DFT results

dissociation of adsorbed CH3CH2OH into adsorbed CH3CHOH and H on Rh(111) at an EtCp precoverage of 1.9 nm⁻², cell cross-section 1.57 nm^2 / harmonic transition-state theory on r2SCAN+rVV10//rev-vdW-DF2 (remark: the same calculation in rev-vdW-DF2 missed its lab check on clean surfaces' barriers; any barrier to entering the layer is left out; the slab's lower magnetic state isn't used) / log10 of the probability of reaction per impinging gas molecule at 300 °C, provided the layer does not block it -2.7
the reaction Mo(CH2CHCH2)Cp(CO)2* → Mo(CH2CCH2)Cp(CO)2* + H* on Mo(321) precovered with 10.8 H per nm², 1.67 nm² cell / harmonic transition-state theory on RPBE//rev-vdW-DF2 (remark: the barrier may be too low, as DFT didn't follow the whole path; may be too fast, as any rise to the separated fragments isn't counted) / log10 of the probability of reaction per impinging gas molecule at 300 °C, provided the layer does not block it -13.4
reaction Ni(iPr-amd)2* → Ni(CH3CH(CH3)NC(CH2)NCH(CH3)CH3)(iPr-amd)* + H* on Ni/Si-terminated NiSi(111) precovered with 3.9 Cl per nm², 1.54 nm² cell, iPr-amd: N,N'-diisopropylacetamidinate / harmonic transition-state theory on RPBE//rev-vdW-DF2 (remark: the saddle has no imaginary mode on a rigid slab; the surface itself rearranges; the layer rearranges into a higher form than its reference, and a lower one may exist; the search may have missed a lower arrangement of the layer; may be too fast, as any rise to the separated fragments isn't counted) / log10 of the probability of reaction per impinging gas molecule at 300 °C, provided the layer does not block it -43.1
the reaction Ti(N(CH3)2)3(Cp)* → Ti(cyclo[CCHCHCHCH])(N(CH3)2)3* + H* on Si-terminated C54-TiSi2(111) precovered with 8.8 Cl per nm², 1.82 nm² cell / harmonic transition-state theory on rev-vdW-DF2 (remark: this method missed its lab check on clean surfaces' barriers; the surface itself rearranges; counts from the reactant's rearranged layer; the top may be too high, as its layer is in a higher form than the reactant's; may include a further rebuilding of the surface; may be too fast, as any rise to the separated fragments isn't counted) / log10 of the probability of reaction per impinging gas molecule at 300 °C, provided the layer does not block it -22.6
NH3* → NH2* + H* step on the (211) facet of Ir precovered with 1.6 hfac per nm², 1.82 nm² cell, hfac: hexafluoroacetylacetonate / harmonic transition-state theory on optB88-vdW//rev-vdW-DF2 (remark: the same calculation in rev-vdW-DF2 missed its lab check on clean surfaces' barriers; any barrier to entering the layer is left out) / log10 of the probability of reaction per impinging gas molecule at 300 °C, provided the layer does not block it 0.0
reaction Al(CH3CH(CH2)CH3)3* → Al(CH3CH(CH2)CH3)2* + CH3CH(CH2)CH3* on Al-terminated θ-CuAl2(001) precovered with 1.1 iPr-amd per nm², 1.83 nm² cell, iPr-amd: N,N'-diisopropylacetamidinate / harmonic transition-state theory on optB88-vdW//rev-vdW-DF2 (remark: the same calculation in rev-vdW-DF2 missed its lab check on clean surfaces' barriers; the layer rearranges into a higher form than its reference, and a lower one may exist; the barrier may be far too high, as the top wasn't joined to the reactant; any barrier to entering the layer is left out; no saddle, as the path falls straight to the products; may be too fast, as any rise to the separated fragments isn't counted) / log10 of the probability of reaction per impinging gas molecule at 300 °C, provided the layer does not block it -4.2
the reaction IrCl(CO)3* → IrCl(CO)2* + CO* on Al/Ir-terminated IrAl(110) precovered with 15.6 Ir per nm², 1.02 nm² cell / harmonic transition-state theory on r2SCAN+rVV10//rev-vdW-DF2 (remark: the same calculation in rev-vdW-DF2 missed its lab check on clean surfaces' barriers; the barrier may be far too high, as the path may not begin at the reactant's lowest pose; may be too fast, as any rise to the separated fragments isn't counted) / log10 of the reactive uptake coefficient per gas-surface collision at T = 300 °C 0.0
the reaction TiCpCl3* → Ti(cyclo[CCHCHCHCH])Cl3* + H* on Al-terminated γ-TiAl(110) precovered with 6.6 H per nm², 1.37 nm² cell / harmonic transition-state theory on RPBE//rev-vdW-DF2 (remark: the layer has a lower arrangement that the search missed; counts from the reactant's rearranged layer; the top may be too high, as its layer is in a higher form than the reactant's; may be too fast, as any rise to the separated fragments isn't counted) / log10 of the probability of reaction per impinging gas molecule at 300 °C, provided the layer does not block it -12.6
HCHO* dissociation into CH2* + O* on the Ru(0001) surface at an acac coverage of 2.5 nm⁻², 1.59 nm² cell, acac: acetylacetonate / harmonic transition-state theory on RPBE//rev-vdW-DF2 (remark: the barrier may be too high, as the path starts above the reactants' lowest state; any barrier to entering the layer is left out) / log10 of the probability of reaction per impinging gas molecule at 300 °C, provided the layer does not block it -10.7
Si3H8* scission to SiH3SiH2SiH2* + H* on Si-terminated CoSi2 (111) precovered by 4.0 C5H5 (Cp) nm⁻², cell cross-section 1.49 nm^2 / harmonic transition-state theory on RPBE//rev-vdW-DF2 (remark: the layer has a lower arrangement that the search missed) / log10 of the probability of reaction per impinging gas molecule at 300 °C, provided the layer does not block it -24.5
decomposition of SiCl2* to SiCl* + Cl* over silicon-terminated Mo3Si(110) with preadsorbed oxygen (11.8 atoms/nm²), cell cross-section 1.35 nm^2 / harmonic transition-state theory on optB88-vdW//rev-vdW-DF2 (remark: the same calculation in rev-vdW-DF2 missed its lab check on clean surfaces' barriers; the layer has a lower arrangement that the search missed; the saddle has no imaginary mode on a rigid slab; the surface itself rearranges; the layer rearranges into a higher form than its reference, and a lower one may exist; any barrier to entering the layer is left out) / log10 of the probability of reaction per impinging gas molecule at 300 °C, provided the layer does not block it 0.0
Al(CH3)2Cl* → Al(CH3)2* + Cl* step on RuAl(100) with Al termination and 5.6 Cl per nm² preadsorbed, cell cross-section 1.07 nm^2 / harmonic transition-state theory on r2SCAN+rVV10//rev-vdW-DF2 (remark: the same calculation in rev-vdW-DF2 missed its lab check on clean surfaces' barriers; the search may have missed a lower arrangement of the layer; any barrier to entering the layer is left out; only an estimate, as no saddle converged; may be too fast, as any rise to the separated fragments isn't counted) / log10 of the probability of reaction per impinging gas molecule at 300 °C, provided the layer does not block it -0.6
TaCl5* → TaCl4* + Cl* over Al-terminated Al3Ta(110) in the presence of 3.6 CH3CH(CH2)CH3 per nm², cell cross-section 1.4 nm^2 / harmonic transition-state theory on RPBE//rev-vdW-DF2 (remark: the layer rearranges into a higher form than its reference, and a lower one may exist; may be too fast, as any rise to the separated fragments isn't counted) / log10 of the probability of reaction per impinging gas molecule at 300 °C, provided the layer does not block it -32.6
TiF4* → TiF3* + F* step on Al3Ti(110) with Al termination and 15.0 F per nm² preadsorbed, cell cross-section 1.4 nm^2 / harmonic transition-state theory on RPBE//rev-vdW-DF2 (remark: the layer has a lower arrangement that the search missed; the surface itself rearranges; the layer rearranges into a higher form than its reference, and a lower one may exist; may include a further rebuilding of the surface; a lower path, on which other bonds change too, may exist; only an estimate, as no saddle converged; may be too fast, as any rise to the separated fragments isn't counted) / log10 of the probability of reaction per impinging gas molecule at 300 °C, provided the layer does not block it -34.9
WF6* → WF5* + F* on Si-terminated tetragonal WSi2(112) with 14.5 F/nm² preadsorbed, cell cross-section 1.24 nm^2 / harmonic transition-state theory on optB88-vdW//rev-vdW-DF2 (remark: the same calculation in rev-vdW-DF2 missed its lab check on clean surfaces' barriers; the barrier may be too high, as the path starts above the reactants' lowest state; the surface itself rearranges; counts from the reactant's rearranged layer; the top may be too high, as its layer is in a higher form than the reactant's; may include a further rebuilding of the surface; no saddle, and the path may rise further; may be too fast, as any rise to the separated fragments isn't counted) / log10 of the probability of reaction per impinging gas molecule at 300 °C, provided the layer does not block it -9.0
splitting of surface-bound SiCl4 into adsorbed SiCl3 and one chlorine adatom on the silicon-terminated (112) face of tetragonal MoSi2 precovered with 14.5 fluorine atoms per square nanometer, cell cross-section 1.24 nm^2 / harmonic transition-state theory on r2SCAN+rVV10//rev-vdW-DF2 (remark: the same calculation in rev-vdW-DF2 missed its lab check on clean surfaces' barriers; the layer has a lower arrangement that the search missed; the saddle has no imaginary mode on a rigid slab; the surface itself rearranges; may include a further rebuilding of the surface; the saddle is mainly another motion than the bond's breaking; may be too fast, as any rise to the separated fragments isn't counted) / log10 of the probability of reaction per impinging gas molecule at 300 °C, provided the layer does not block it -29.9
reaction SiH3Cl* → SiH2Cl* + H* on Si-terminated PtSi(011) (axes b < a < c) precovered with 4.4 PF3 per nm², cell cross-section 1.58 nm^2 / harmonic transition-state theory on rev-vdW-DF2 (remark: this method missed its lab check on clean surfaces' barriers; the layer has a lower arrangement that the search missed; counts from the reactant's rearranged layer; the search may have missed a lower arrangement of the layer; any barrier to entering the layer is left out) / log10 of the probability of reaction per impinging gas molecule at 300 °C, provided the layer does not block it -2.3
Cl loss from adsorbed AlCl3 to give AlCl2* and Cl* on the Al/Sc termination of Al3Sc(111) in the presence of preadsorbed Sc (10.3 atoms nm⁻²), cell cross-section 1.16 nm^2 / harmonic transition-state theory on optB88-vdW//rev-vdW-DF2 (remark: the same calculation in rev-vdW-DF2 missed its lab check on clean surfaces' barriers; the surface itself rearranges; the program warned about an electronic state; may be too fast, as any rise to the separated fragments isn't counted) / log10 of the reactive uptake coefficient per gas-surface collision at T = 300 °C 0.0
reaction Ni(dmap)2* → Ni(CH3N(CH3)CH2C(CH3)O)(dmap)* + H* on Al/Ni-terminated NiAl(110) precovered with 1.8 dmap per nm², 1.64 nm² cell, dmap: 1-dimethylamino-2-propoxide / harmonic transition-state theory on RPBE//rev-vdW-DF2 (remark: the barrier may be too high, as the path starts above the reactants' lowest state; the layer rearranges into a higher form than its reference, and a lower one may exist; the search may have missed a lower arrangement of the layer; may be too fast, as any rise to the separated fragments isn't counted) / log10 of the probability of reaction per impinging gas molecule at 300 °C, provided the layer does not block it -28.7
Ta(CH3)3Cl2* → Ta(CH3)3Cl* + Cl* step on TaSi2(10-12) with Si termination and 7.9 Cl per nm² preadsorbed, cell cross-section 1.53 nm^2 / harmonic transition-state theory on r2SCAN+rVV10//rev-vdW-DF2 (remark: the same calculation in rev-vdW-DF2 missed its lab check on clean surfaces' barriers; the layer has a lower arrangement that the search missed; the surface itself rearranges; counts from the reactant's rearranged layer; the top may be too high, as its layer is in a higher form than the reactant's; may include a further rebuilding of the surface; no saddle was found on the path; may be too fast, as any rise to the separated fragments isn't counted) / log10 of the probability of reaction per impinging gas molecule at 300 °C, provided the layer does not block it -9.9